(3-aminopropyl)triethoxysilane adsorbed on bare TiN(100) (adsorbed as the whole molecule, 0.56 per square nanometre) was studied in rev-vdW-DF2, where its shortest N_ads–Ti_surf bond distance equals 2.30 angstrom.